Computed values

We ran PBEsol on randomly placed Si atoms on Ni sites in NiSi2 in Fm-3m (12.1 per 100 lattice sites, or 36% of the Ni sites) (remark: the lattice partly rebuilt itself on relaxing; a cell changed shape, which a film might not allow) and found that its closest Ni···Ni contact is 3.55 Å, its minimum Ni–Si nearest-neighbor distance is 2.20 Å and its closest Si···Si contact is 2.30 Å.

When a 3C-SiC crystal (F-43m) with 1.8×10²¹ nitrogen atoms per cubic centimeter incorporated on 3.7% of its silicon sites (neutral dopants in a periodic supercell, lattice constants fixed at the undoped r2SCAN values, 3m site symmetry, without SOC) is calculated with HSE06 on r²SCAN geometries (remark: not checked against measurements), the energy shift of the bottom of the conduction band on doping, with the cores of the host atoms lined up is 0.145 eV, the retained spectral weight at the conduction band minimum (CBM) is 88 %, the CBM weight on N is 3.8 % and the difference in conduction band edge energy between spin channels (minority minus majority) is -0.106 eV.

We ran PBEsol on Chevrel-phase TlMo6S8 (at the r2SCAN equilibrium geometry) and found that its average Fermi velocity is 1.66 ×10⁵ m/s.

When a surface Ta atom (bonded to 3 N; level with the surface's top heavy atom; one of 12 alike) of bare θ-TaN(0001), ending in Ta is calculated with r²SCAN ΔSCF on r²SCAN+rVV10 geometries (remark: its lab check passed, but had no case like this), the tantalum 4f7/2 core-electron binding energy shift (ΔCEBE) from the same level in the substrate is -0.92 eV, the initial-state contribution to the substrate-referenced tantalum 4f7/2 binding-energy shift is -0.41 eV and the relaxation contribution to the Ta 4f7/2 chemical shift with respect to the substrate peak is -0.51 eV.

We ran RPBE//rev-vdW-DF2 on Co(CO)2(ads) on CoSi2(111) with Si termination and a precoverage of 16.1 Si/nm² (lateral cell area: 1.12 nm²) (remark: the same calculation in rev-vdW-DF2 missed its lab check on clean surfaces) and found that its formation energy (reference phases: Co(s), CH4(g), H2O(g), H2(g)) is 3.09 eV and its adsorption energy relative to that on the clean surface (positive = destabilized) is 0.34 eV.

When AlH2(N(CH3)2) adsorbed on Al-terminated Al3Ti(110) is calculated with rev-vdW-DF2 (remark: this method missed its lab check on binding energies; some starts fell apart, so it may be short-lived), the harmonic Gibbs free energy of adsorption at 10 Pa and 200 °C is -0.88 eV, the harmonic Gibbs free energy of adsorption at 10 Pa and 300 °C is -0.60 eV and the harmonic Gibbs free energy of adsorption at 10 Pa and 400 °C is -0.33 eV.

When [WO(OH)2(H2O)3]⁺(aq) (distorted octahedral, S = 1/2) is calculated with B3LYP-D4/C-PCM with no outer waters, the W–O(oxo) bond distance is 1.718 Å, the W–OH distance is 1.936 Å, the shortest W–OH2 bond length is 2.166 Å and the longest W–water bond distance is 2.281 Å.

We ran PBEsol on B at the coincidence interface of Ir(111) with O-terminated α-quartz SiO2(0001) (one solute atom per 0.83 nm², matched at 13:4 surface cells, rotated by 13.9°, SiO2 strained by -0.4% and -0.4%) (remark: the same calculation in r2SCAN missed its lab check; an idealized interface, with no sites tried inside the SiO2; the partner has distorted; a lower, rearranged form isn't counted; the fracture surfaces are metastable; the bare oxygen-rich face may have a lower form) and found that its solute-induced change in the work of separation per solute atom in the Rice-Wang model, solute on the Ir side after fracture (negative = embrittling) is 1.82 eV.

When an N atom (bonded to H and 2 C) of intact adsorbed pyrrole on dried amorphous SiO2, with strained, exposed Si and 1.4 free OH per nm² (coverage 0.69 per nm²) is calculated with r²SCAN on r²SCAN+rVV10 geometries (remark: one small patch, and a learned potential made the glass; the surface is metastable, as it has a lower form), the ground-state partial charge on N from Bader analysis is -1.30 e, the Bader atomic charge q(N) in the core-hole final state, hole charge counted is -1.22 e and the number of electrons gained by the adsorbate on core-hole formation from Bader analysis, which overestimates the charge transfer is 0.14.

We ran PBEsol on fcc Ir Σ3(112)[1-10] symmetrical tilt grain boundary with Al solute (one impurity atom per 0.72 nm²) (remark: the same calculation in r2SCAN missed its lab check) and found that its ΔE_seg for the most stable segregation site, bulk Ir substitutional reference (negative = attractive) is -0.10 eV.

When c-Ge (Fd-3m) at a substitutional B doping level of 3.4×10²⁰ cm⁻³ (atomic fraction 0.781%) (periodic arrangement of neutral dopant atoms, undoped bulk r2SCAN cell dimensions, without spin-orbit coupling, E_CBM evaluated at L) is calculated with TASK on r²SCAN geometries (remark: not checked against measurements), the shift of the valence band maximum on doping, referenced to the host atomic cores is 0.031 eV, the retained spectral weight at the valence band maximum (VBM) is 100 %, the atom-projected weight of B at the valence band edge EV is 0.7 %, the energy shift of the bottom of the conduction band on doping, with the cores of the host atoms lined up is 0.010 eV, the retained spectral weight at the conduction band minimum (CBM) is 99 % and the CBM weight on B is 0.4 %.

When interstitial zirconium (Zr_i) in c-Si (charge +1, spin 3/2, about Td symmetry, nucleus: Si with 4 Si at 2.34 to 2.47 Å and 1 Zr at 2.81 Å, 2.81 Å from the atom with the most spin, mean of 6 alike) is calculated with HSE06, the atomic spin population (Voronoi partitioning) is 0.149 electrons, the Ns↑ − Ns↓ in the atom's PAW sphere is 0.001 electrons, the atomic p spin population ρp (PAW sphere) is 0.038 electrons and the integrated d spin density inside the atomic PAW sphere is 0.004 electrons.

When a freestanding 1.11-nm-thick (100)-oriented thin film of IrSi in Pnma, no. 62 (12-atomic-layer slab, both surfaces Si-terminated, unrelaxed spacing of 1.00 Å to the subsurface Ir layer, T = 300 K, transport along [010]) is calculated with PBEsol on rescaled r²SCAN geometries (remark: not checked against measurements), the conductance per unit width in the ballistic limit (Fermi energy shifted by -0.2 eV) is 8.98 G₀/nm, the conductance per unit width in the ballistic limit (Fermi energy shifted by -0.1 eV) is 9.17 G₀/nm, the conductance per unit width in the ballistic limit (Fermi energy shifted by +0.1 eV) is 9.27 G₀/nm and the conductance per unit width in the ballistic limit (Fermi energy shifted by +0.2 eV) is 8.58 G₀/nm.

When an O atom (bonded to 1 In and 3 Zn; 3.13 Å from the defect) at an O vacancy holding two H (charge 0; as two H on metals; the missing O was bonded to 1 In, 1 Ga and 1 Zn; nearest metals Ga at 2.2 Å, Zn at 2.2 Å, In at 2.3 Å, Zn at 3.3 Å and Zn at 3.5 Å) in non-crystalline In–Ga–Zn oxide with [In]:[Ga]:[Zn] = 1:3:6 is calculated with HSE06 on r²SCAN geometries (remark: such values missed their lab check; a learned potential made the glass), the nuclear quadrupole coupling constant C_Q of ¹⁷O is -2.21 MHz.

When the reaction PH3(g) + Cl* → PH2* + HCl(g) (exchange with a surface group; the two bonds swap partners) at a surface Ge atom next to Si on Si(001)-2x1:Cl (lateral cell area of 2.36 nm²) is calculated with ωB97M-V//r²SCAN+rVV10 (remark: not checked against measurements; includes a rearrangement after desorption), the desorption energy E_des (gaseous product) is -0.24 eV.

We ran r2SCAN on an O atom (bonded to 1 In, 1 Ga and 1 Zn; 2.72 Å from the defect) at an O vacancy holding one H (charge +1; as H on metal; the missing O was bonded to 1 In, 1 Ga and 1 Zn; nearest metals Ga at 2.0 Å, In at 2.3 Å, Zn at 2.5 Å, Ga at 2.8 Å and Ga at 3.2 Å) in amorphous InGaZnO4 (a-InGaZnO4) (remark: such values missed their lab check; a learned potential made the glass) and found that its nuclear quadrupole coupling constant C_Q of ¹⁷O is 6.21 MHz and its ηQ is 0.35.